Crystal, System, Method, Remark, Average metal–nitrogen bond distance for N bonded to 3 cations at the positively poled surface [Å], Mean net Bader charge of N coordinated to 3 metal atoms at the positive polar face [e], Average metal–nitrogen bond distance for N bonded to 4 cations at the positively poled surface [Å], Mean net Bader charge of N coordinated to 4 metal atoms at the positive polar face [e]
a free-standing (0001) film of 4 cation layers cut from wurtzite (P63mc) GaN, "2×2 cell, with 1 × (N³⁻ added on the positive face and N³⁻ taken off on the negative face) per 35 Å² cell", r²SCAN+rVV10, not checked against measurements, 1.99, -1.36, 1.97, -1.58